Calculated properties

## TiInTlKCl$_{6}$ [R3], under biaxial strain of -1% in the (11$\bar{2}$0) plane
HSE results
computed energy gap: 2.60 eV